Calculated properties

[r2SCAN] GaSb [P4_2/mnm, #136]: volume = 30 Å³/atom
[HSE06] Ca2RhF8 [C2/m]: volume = 14 Å³/atom
[MACE-MPA-0 (machine-learned potential)] La2NiPtPd4B [I4mm]: volume = 17 Å³/atom
[SevenNet-l3i5 (machine-learned potential)] L10 NiCo: volume = 11 Å³/atom
[r2SCAN] Zn5Ir4 [I4/mmm, #139]: volume = 14 Å³/atom
[PBEsol] AuBiF6 [Immm, #71]: volume = 20 Å³/atom
[HSE06] Cr2VTa5 [I4/mmm, #139]: volume = 16 Å³/atom
[r2SCAN] Ni2CaP4 [Fddd, #70]: volume = 16 Å³/atom
[PET-OMat-S (machine-learned potential)] Li6Ce2Bi3As [Cm]: volume = 23 Å³/atom
[PBEsol] Hf5VRu4 [P4/mmm] (remark: not the ground state; doubtful): volume = 17 Å³/atom
[PBEsol] Bi2Fe [I4/mcm, #140]: volume = 22 Å³/atom
[PET-MAD-S 1.6 (machine-learned potential)] Zn2SrF6 [C2/m, #12]: volume = 15 Å³/atom
[HSE06] Mn2Ta2O7 [C2/m] (remark: not the ground state): volume = 14 Å³/atom
[PET-OMAD-S (machine-learned potential)] V4Ca3Sr3O14 [Cmmm, #65]: volume = 12 Å³/atom
[r2SCAN] RuAgCo [P2/m, #10]: volume = 14 Å³/atom
[PBEsol] AgCuCd2Ti8 [Pmm2, #25]: volume = 17 Å³/atom